m-ZrO2, Sr(Zr)-Nb(Zr) pair, charge -2, spin 1/2, about C1 symmetry, nucleus: O with 3 Zr at 2.07 to 2.34 Å and 1 Nb at 2.29 Å, 2.29 Å from the atom with the most spin
functional: DD-PBE0 on HSE06 geometries
remark: the sign means little, as η is near 1
¹⁷O C_Q: -1.14 MHz

bilayer of MoSSe (Se-Mo-S from the bottom) on MoSSe (S-Mo-Se from the bottom) sliding from AbA BcB to AbA CaC stacking, out-of-plane pressure of 2 GPa, stacking labeled bottom to top, anions in uppercase
functional: LDA
remark: not checked against measurements
second-order 2D elastic constant C11 of a single sheet: 135.2 N/m
second-order 2D elastic constant C12 of a single sheet: 29.4 N/m

Ge dangling bond (backed by two Si and one Ge) with added NH2 near the interface of SiO2 on relaxed Si0.5Ge0.5(001), at a depth of 0.9 Å in the Si0.5Ge0.5 from interface 1
functional: r2SCAN
remark: one site in one model; shallow levels aren't counted; a lower structure may be missing
charge state stable throughout the band gap of Si0.5Ge0.5: 0.00 e

(101) face of alpha-cristobalite SiO2 carrying 4.9 hydroxyls per square nanometre as single silanols, N atom (in CuH3N2; bonded to H, N and Cu) of the adsorbed product of the step O-Cu(hfac)* + N2H4 → O-Cu(NHNH2)* + Hhfac (earlier: Cu(hfac)2 binds at O-H and loses hfac as Hhfac), at a coverage of 0.61/nm²
functional: HSE06 ΔSCF on r2SCAN+rVV10 geometries
remark: its lab check passed, but had no case like this; the product may have lower forms; less sure, as electrons probably drifted into a level that the hole pulls down; about the mean of a spin-split line
binding energy E_b of the nitrogen 1s level with respect to the vacuum level of the surface without adsorbates (calibrated to one measured line): 406.23 eV